First-principles data

1. surface reaction BN(ads) → B(ads) + N(ads) on Ru(10-15): harmonic transition-state theory on rev-vdW-DF2 (remark: this method missed its lab check on barriers) log10 k_fwd (s⁻¹) at 200 °C -2.9, log10 k_fwd (s⁻¹) at 300 °C -0.1, log10 k_fwd (s⁻¹) at 400 °C 1.8, log10(k_rev/s⁻¹) at 300 °C, per site at unit coverages 1.2
2. the reaction BCl* → B* + Cl* on Mo(110): harmonic transition-state theory on rev-vdW-DF2 (remark: this method missed its lab check on barriers) log10 k_fwd (s⁻¹) at 200 °C 8.1, log10 k_fwd (s⁻¹) at 300 °C 8.8, log10 k_fwd (s⁻¹) at 400 °C 9.2, log10(k_rev/s⁻¹) at 300 °C, per site at unit coverages 3.5